Calculated properties

Task: estimate the anisotropic Eliashberg theory in r²SCAN result for In3AsSe2 (I4/mmm, no. 139) (spin-orbit: if heavy).
Answer: superconducting transition temperature from anisotropic Eliashberg theory in r2SCAN, including any correction for spin-orbit coupling 1.9 K

Task: estimate the anisotropic Eliashberg theory in r²SCAN result for Ti8ON7 (Fm-3m, no. 225).
Answer: superconducting transition temperature from anisotropic Eliashberg theory in r2SCAN, including any correction for spin-orbit coupling 8.8 K

Task: estimate the anisotropic Eliashberg theory in r²SCAN result for rock-salt niobium(IV) carbide.
Answer: superconducting transition temperature from anisotropic Eliashberg theory in r2SCAN, including any correction for spin-orbit coupling 16.8 K

Task: estimate the anisotropic Eliashberg theory in r²SCAN result for RbNa3Ag8 (P3m1) (spin-orbit: if heavy).
Answer: superconducting transition temperature from anisotropic Eliashberg theory in r2SCAN, including any correction for spin-orbit coupling 0.0 K

Q: What does anisotropic Eliashberg theory in r²SCAN give for EuGe2-type strontium digermanide?
A: The superconducting transition temperature from anisotropic Eliashberg theory in r2SCAN, including any correction for spin-orbit coupling is 0.0 K.

Task: estimate the anisotropic Eliashberg theory in r²SCAN result for LaRhGa4Ge2 (R-3m, no. 166) (spin-orbit: if heavy).
Answer: superconducting transition temperature from anisotropic Eliashberg theory in r2SCAN, including any correction for spin-orbit coupling 1.1 K

Q: What does anisotropic Eliashberg theory in r²SCAN give for ZrMoN (P-62m, no. 189)?
A: The superconducting transition temperature from anisotropic Eliashberg theory in r2SCAN, including any correction for spin-orbit coupling is 6.9 K.

Q: What does anisotropic Eliashberg theory in r²SCAN give for Ti5O (C2/c, no. 15)?
A: The superconducting transition temperature from anisotropic Eliashberg theory in r2SCAN, including any correction for spin-orbit coupling is 1.0 K.

Q: What does anisotropic Eliashberg theory in r²SCAN give for ScNbB3 (Cmcm)?
A: The superconducting transition temperature from anisotropic Eliashberg theory in r2SCAN, including any correction for spin-orbit coupling is 0.2 K.

Task: estimate the anisotropic Eliashberg theory in r²SCAN result for Zr4Rh7Ge6 (Im-3m).
Answer: superconducting transition temperature from anisotropic Eliashberg theory in r2SCAN, including any correction for spin-orbit coupling 0.0 K

Task: estimate the anisotropic Eliashberg theory in r²SCAN result for ScRuSi (P-62m, no. 189).
Answer: superconducting transition temperature from anisotropic Eliashberg theory in r2SCAN, including any correction for spin-orbit coupling 0.1 K

Q: What does anisotropic Eliashberg theory in r²SCAN give for SrMgIn3 (I-4m2, no. 119)?
A: The superconducting transition temperature from anisotropic Eliashberg theory in r2SCAN, including any correction for spin-orbit coupling is 0.0 K.